Calculated properties

We ran r²SCAN+rVV10 on In2SbP (space group Cm) and found that its V/N is 29.7 Å3/atom. We ran r2SCAN on Cs2TlSc3F12 (space group R-3m) and found that its V/N is 18.7 Å3/atom. When YMg3Zn4 (space group P4/mmm) is calculated with r2SCAN, the V/N is 18.6 Å3/atom. When Pu2SeF4 (space group R-3m) is calculated with r2SCAN, the V/N is 15.9 Å3/atom. When CoGeOSe (space group Pca21) is calculated with r2SCAN, the V/N is 18.7 Å3/atom. When CaLuCuTe3 (space group P21/m) is calculated with r²SCAN+rVV10, the V/N is 28.1 Å3/atom. We ran r2SCAN on Hf4In5Al2 (space group P2/m) and found that its V/N is 20.7 Å3/atom. When Hf2Rh5As (space group Pbam) is calculated with r2SCAN, the V/N is 15.1 Å3/atom.